Simulation summary

formula, space group, system, method, remark, vertical emission energy if radiative (electron capture at charge +1) [eV], vertical photoionization energy (hole release from charge +1) [eV]
InGaZnO₄, "P2/m, monoclinic", "O self-interstitial, cation-ordered structure, total magnetic moment 1 μB for q = +1 and 0 μB for q = 0", HSE, such energies were too low in their lab check, 0.76, 2.26